Calculations on tetragonal Na5ErMo4O16 [No. 88] (at T = 300 K) with r²SCAN yield a lattice thermal conductivity of 1.5 W/(m K), an isotopically pure lattice thermal conductivity of 1.5 W/(m K), a lattice thermal conductivity in 100 nm grains of 1.2 W/(m K), a lattice thermal diffusivity of 0.65 mm²/s, an isochoric heat capacity of 2.28 MJ/(m³ K) and a heat capacity weighted anharmonic linewidth percent of frequency of 3.8.

With r²SCAN, we obtain for cubic Ca2NH [No. 227] (at T = 600 K) a lattice thermal conductivity of 4.2 W/(m K), an isotopically pure lattice thermal conductivity of 4.2 W/(m K), a lattice thermal conductivity in 100 nm grains of 3.1 W/(m K), a lattice thermal diffusivity of 1.7 mm²/s, an isochoric heat capacity of 2.40 MJ/(m³ K) and a heat capacity weighted anharmonic linewidth percent of frequency of 5.8.